{"formula": "Al(C2H5)2Br on the Al/Sc-terminated (111) surface of Al3Sc", "xc": "RPBE//rev-vdW-DF2", "remark": "the same calculation in rev-vdW-DF2 missed its lab check on binding energies; some starts fell apart, so it may be short-lived", "harmonic-oscillator adsorption free energy at 10 Pa, 200 °C [eV]": 0.79, "harmonic-oscillator adsorption free energy at 10 Pa, 300 °C [eV]": 1.06, "harmonic-oscillator adsorption free energy at 10 Pa, 400 °C [eV]": 1.33}
{"formula": "amorphous HfO2 with 6.7 OH per nm²", "case": "surface Hf atom (bonded to 6 O, and to N of the adsorbate; 3.1 Å below the adsorbate-free surface's top heavy atom) beside intact adsorbed benzotriazole, coverage 0.84 per nm²", "xc": "r2SCAN ΔSCF on r2SCAN+rVV10 geometries", "remark": "its lab check passed, but had no case like this; one small patch, and a learned potential made the glass; less sure for a transition metal in a compound", "XPS chemical shift of Hf 4f7/2 from the substrate component [eV]": 0.32, "initial-state part of BE(Hf 4f7/2) − BE(substrate Hf 4f7/2) [eV]": 0.20, "core-hole screening contribution to the Hf 4f7/2 BE shift relative to the substrate signal [eV]": 0.12}